{"formula": "Ru(0001) (clean surface)", "case": "C atom (bonded to 3 H and C) of intact adsorbed Pt(MeCp)Me3, coverage 0.99 per nm²", "xc": "PBEsol ΔSCF on r²SCAN+rVV10 geometries", "remark": "not checked against measurements; partly dissociated, with a bond stretched by over 18%; at best metastable, as a reacted form is lower", "core-level C 1s binding-energy shift (relative to C bonded to 3 H and C in gaseous Pt(MeCp)Me3, after adding the adsorbate-free surface's work function) [eV]": -0.72}
{"formula": "amorphous SiO2 with 4.1 Si-CH3 per nm²", "case": "C atom (in C4F5; bonded to 3 C) of reacted hexafluorobutadiene (split into C5H3F5 (with CH3 from the slab, with no bond to the surface) and F (on Si)), coverage 0.69 per nm²", "xc": "HSE06 ΔSCF on r²SCAN+rVV10 geometries", "remark": "not checked against measurements; one small patch, and a learned potential made the glass; other products may be lower", "core-level C 1s binding-energy shift (relative to C bonded to 2 C and F in gaseous C4F6) [eV]": -2.74}
{"formula": "p(2×1)-O/Mo(110) (0.5 ML, threefold hollow)", "case": "C atom (bonded to H and 2 C) of intact adsorbed acetylacetone (enol), coverage 0.89 per nm²", "xc": "RPBE ΔSCF on r²SCAN+rVV10 geometries", "remark": "not checked against measurements; at best metastable, as a reacted form is lower", "core-level C 1s binding-energy shift (relative to C bonded to H and 2 C in gaseous Hacac, after adding the adsorbate-free surface's work function) [eV]": -0.89}
{"formula": "Al2O3 (amorphous, 7.2 surface OH per nm²)", "case": "C atom (bonded to 3 H and C) of intact adsorbed acetic acid, coverage 0.90 per nm²", "xc": "PBEsol ΔSCF on r²SCAN+rVV10 geometries", "remark": "not checked against measurements; one small patch, and a learned potential made the glass; the surface is metastable, as it has a lower form", "C 1s core-electron binding energy shift (ΔCEBE) relative to C bound to 3 H and C in an isolated AcOH molecule [eV]": -0.45}
{"formula": "bare m-HfO2(001) surface", "case": "C atom (bonded to 3 H and O) of intact adsorbed MeOH, coverage 0.95 per nm²", "xc": "PBEsol ΔSCF on r²SCAN+rVV10 geometries", "remark": "not checked against measurements; the surface is metastable, as it has a lower form; at best metastable, as a reacted form is lower", "C 1s ΔBE vs. C bonded to 3 H and O in MeOH gas [eV]": -0.08}
{"formula": "unpassivated silicon (100) in the p(2×2) tilted-dimer structure", "case": "C atom (bonded to 3 H and In; one of 3 alike) of intact adsorbed InMe3, coverage 0.85 per nm²", "xc": "HSE06 ΔSCF on r²SCAN+rVV10 geometries", "remark": "not checked against measurements; at best metastable, as a reacted form is lower", "C 1s binding energy shift with respect to C bound to 3 H and one In in gaseous trimethylindium [eV]": -2.13}
{"formula": "Ir(111) (clean surface)", "case": "C atom (bonded to 3 H and N; one of 6 alike) of intact adsorbed SiH(NMe2)3, coverage 0.98 per nm²", "xc": "r²SCAN ΔSCF on r²SCAN+rVV10 geometries", "remark": "not checked against measurements; at best metastable, as a reacted form is lower", "E_B(C 1s) + Φ(adsorbate-free surface) − E_B(C 1s, C bonded to 3 H and N in gas-phase SiH(NMe2)3) [eV]": -0.31, "initial-state part of the C 1s shift (relative to C bonded to 3 H and N in gaseous SiH(NMe2)3, after adding the adsorbate-free surface's work function) [eV]": 1.78, "final-state (screening) part of the C 1s shift (relative to C bonded to 3 H and N in gaseous SiH(NMe2)3, after adding the adsorbate-free surface's work function) [eV]": -2.09}